Simulation summary

When orthorhombic Ta₂PdPtGe₂ (space group Pmc2₁) is calculated with MACE-MPA-0 (machine-learned potential) (remark: without LO-TO splitting), the highest phonon wavenumber at q = 0 (without LO–TO splitting) is 256 cm^-1.
We ran MACE-MPA-0+D3(BJ) (machine-learned potential) on rhombohedral BaP₂HfO₆ (space group R-3) (remark: doubtful: it relaxed to a cell whose proportions differ from the given one's by over 8%; without LO-TO splitting) and found that its highest phonon wavenumber at q = 0 (without LO–TO splitting) is 938 cm^-1.
We ran SevenNet-l3i5 (machine-learned potential) on orthorhombic Mn₄Pt₂CuAu (space group C222) (remark: without LO-TO splitting) and found that its highest phonon wavenumber at q = 0 (without LO–TO splitting) is 246 cm^-1.
We ran CHGNet 0.3.0 (machine-learned potential) on orthorhombic FePtO₄ (space group Imm2) (remark: without LO-TO splitting) and found that its highest phonon wavenumber at q = 0 (without LO–TO splitting) is 591 cm^-1.
When monoclinic Cu₃AgZn (space group C2/c) is calculated with GGA-PBEsol (remark: without LO-TO splitting), the highest phonon wavenumber at q = 0 (without LO–TO splitting) is 236 cm^-1.
We ran r²SCAN on SrB6 (space group Pm-3m) (-2.25% uniaxial strain along [110], other dimensions held) (remark: without LO-TO splitting) and found that its highest phonon wavenumber at q = 0 (without LO–TO splitting) is 1254 cm^-1.
When Fe8Rh3Pt2Ni3 (space group Amm2) is calculated with SevenNet-0 (machine-learned potential) (remark: doubtful: it relaxed to a cell whose proportions differ from the given one's by over 8%; without LO-TO splitting), the highest phonon wavenumber at q = 0 (without LO–TO splitting) is 304 cm^-1.
When tetragonal Hg₂ZnS₂Se (space group I4mm) is calculated with GGA-PBEsol (remark: without LO-TO splitting), the highest phonon wavenumber at q = 0 (without LO–TO splitting) is 249 cm^-1.
We ran SevenNet-l3i5 (machine-learned potential) on UAs (space group Pm-3m) (remark: without LO-TO splitting) and found that its highest phonon wavenumber at q = 0 (without LO–TO splitting) is 142 cm^-1.
When rhombohedral MgHf₂C (space group R3m) is calculated with HSE (remark: without LO-TO splitting), the highest phonon wavenumber at q = 0 (without LO–TO splitting) is 611 cm^-1.
When C8H10FNO (space group P-1) is calculated with rVV10 (remark: without LO-TO splitting), the highest phonon wavenumber at q = 0 (without LO–TO splitting) is 3201 cm^-1.
We ran MEAM (force field) on orthorhombic Mn₅Fe (space group Cmmm) (remark: without LO-TO splitting) and found that its highest phonon wavenumber at q = 0 (without LO–TO splitting) is 202 cm^-1.
When trigonal YSc₂O₃ (space group P-3m1) is calculated with MACE-MPA-0 (machine-learned potential) (remark: without LO-TO splitting), the highest phonon wavenumber at q = 0 (without LO–TO splitting) is 368 cm^-1.
We ran r²SCAN on tetragonal CdMg₄S₂Se₃ (space group I-4m2) (remark: without LO-TO splitting) and found that its highest phonon wavenumber at q = 0 (without LO–TO splitting) is 380 cm^-1.
When tetragonal CrMnCo₄Al₂ (space group P4/mmm) is calculated with r²SCAN (remark: without LO-TO splitting), the highest phonon wavenumber at q = 0 (without LO–TO splitting) is 383 cm^-1.
When orthorhombic Pt₃Ag₇ (space group Amm2) is calculated with MACE-MPA-0 (machine-learned potential) (remark: without LO-TO splitting), the highest phonon wavenumber at q = 0 (without LO–TO splitting) is 160 cm^-1.
We ran MACE-MPA-0 (machine-learned potential) on trigonal CaScAg₂Ge₂ (space group P-3m1) (remark: without LO-TO splitting) and found that its highest phonon wavenumber at q = 0 (without LO–TO splitting) is 205 cm^-1.
We ran r²SCAN on hexagonal LuIn₂ (space group P6/mmm) (remark: without LO-TO splitting) and found that its highest phonon wavenumber at q = 0 (without LO–TO splitting) is 163 cm^-1.
We ran PET-OMat-S (machine-learned potential) on orthorhombic TiNbCo₅Pt (space group Pmm2) (remark: without LO-TO splitting) and found that its highest phonon wavenumber at q = 0 (without LO–TO splitting) is 263 cm^-1.
When tetragonal YPt₂Sn₂ (space group I4/mmm) is calculated with PET-OMat-S (machine-learned potential) (remark: without LO-TO splitting), the highest phonon wavenumber at q = 0 (without LO–TO splitting) is 213 cm^-1.
When GaAl3As4 (space group R3m) (-1% biaxial strain in the (0001) plane) is calculated with GGA-PBEsol (remark: without LO-TO splitting), the highest phonon wavenumber at q = 0 (without LO–TO splitting) is 381 cm^-1.
When trigonal HfV₃Cd₂C₂ (space group P3m1) is calculated with PET-OMat-S (machine-learned potential) (remark: without LO-TO splitting), the highest phonon wavenumber at q = 0 (without LO–TO splitting) is 657 cm^-1.
When rhombohedral Ca₄N₂BrI (space group R-3m) is calculated with PET-MAD-S 1.6 (machine-learned potential) (remark: without LO-TO splitting), the highest phonon wavenumber at q = 0 (without LO–TO splitting) is 493 cm^-1.
When monoclinic HgTl₂PbBr₄ (space group C2/m) is calculated with SevenNet-l3i5 (machine-learned potential) (remark: doubtful: it relaxed to a cell whose proportions differ from the given one's by over 8%; without LO-TO splitting), the highest phonon wavenumber at q = 0 (without LO–TO splitting) is 109 cm^-1.
We ran MACE-MPA-0 (machine-learned potential) on Sr2LuNbO6 (space group C2/m) (remark: without LO-TO splitting) and found that its highest phonon wavenumber at q = 0 (without LO–TO splitting) is 751 cm^-1.
We ran EAM (force field) on orthorhombic Ti₂Au₃ (space group Cmcm) (remark: without LO-TO splitting) and found that its highest phonon wavenumber at q = 0 (without LO–TO splitting) is 215 cm^-1.
We ran PET-OMat-S (machine-learned potential) on tetragonal Pb₄HgS₃Se₂ (space group I4mm) (remark: without LO-TO splitting) and found that its highest phonon wavenumber at q = 0 (without LO–TO splitting) is 184 cm^-1.
When monoclinic CBr4 (space group C2/c) is calculated with rVV10 (remark: without LO-TO splitting), the highest phonon wavenumber at q = 0 (without LO–TO splitting) is 604 cm^-1.
When monoclinic Y₄CoRhPd (space group P2/m) is calculated with GGA-PBEsol (remark: without LO-TO splitting), the highest phonon wavenumber at q = 0 (without LO–TO splitting) is 203 cm^-1.
We ran rVV10 on orthorhombic FeTeMoO₆ (space group P2₁2₁2) (remark: not the ground state; without LO-TO splitting) and found that its highest phonon wavenumber at q = 0 (without LO–TO splitting) is 912 cm^-1.
We ran PET-OMat-S (machine-learned potential) on tetragonal Mg₄Se₂STe (space group I-42m) (remark: without LO-TO splitting) and found that its highest phonon wavenumber at q = 0 (without LO–TO splitting) is 307 cm^-1.
When rhombohedral CaAl₂ZrO₆ (space group R3) is calculated with MACE-MPA-0+D3(BJ) (machine-learned potential) (remark: without LO-TO splitting), the highest phonon wavenumber at q = 0 (without LO–TO splitting) is 746 cm^-1.